{"compound": "HfMoAs", "space_group": "P-62m, hexagonal", "method": "WC", "remark": "doubtful: it includes the strain energy of another functional's geometry", "energy of formation [eV per atom]": -0.7}
{"compound": "CsRbLi₂Cd₂Te₄", "space_group": "C222, orthorhombic", "method": "MS-PBEl", "energy of formation [eV per atom]": -0.9}
{"compound": "Hf₃P", "space_group": "I-4, tetragonal", "method": "OFR2", "remark": "doubtful: it includes the strain energy of another functional's geometry", "energy of formation [eV per atom]": -0.8}
{"compound": "Hf₃Ti₂S₅Se₅", "space_group": "Cm, monoclinic", "method": "optB88-vdW", "remark": "doubtful: it includes the strain energy of another functional's geometry", "energy of formation [eV per atom]": -1.5}
{"compound": "Zr₄PdPt₃Ge₄", "space_group": "Pm, monoclinic", "method": "r2SCAN", "energy of formation [eV per atom]": -1.1}
{"compound": "Ti₅C₄N", "space_group": "Immm, orthorhombic", "method": "PET-OMat-S (machine-learned potential)", "energy of formation [eV per atom]": -1.1}
{"compound": "Nb₂WSe₄S₂", "space_group": "Cm, monoclinic", "method": "PET-MAD-S 1.6 (machine-learned potential)", "remark": "doubtful: it includes the strain energy of another functional's geometry", "energy of formation [eV per atom]": -0.9}
{"compound": "InAlSe₂", "space_group": "Cc, monoclinic", "method": "HSE06", "remark": "doubtful: it includes the strain energy of another functional's geometry", "energy of formation [eV per atom]": -0.7}
{"compound": "Sb₂SSeTe", "space_group": "Pm, monoclinic", "method": "r²SCAN+D3(BJ)", "energy of formation [eV per atom]": -0.2}
{"compound": "Mn₂Fe₄GeGa", "space_group": "Amm2, orthorhombic", "method": "PBEsol", "energy of formation [eV per atom]": -0.1}
{"compound": "CdZn₃Se₄", "space_group": "I-42m, tetragonal", "method": "HSE06", "energy of formation [eV per atom]": -0.8}
{"compound": "Ca₂AgAu₃Ge₂S₄Se₄", "space_group": "P2, monoclinic", "method": "HSE06", "energy of formation [eV per atom]": -0.7}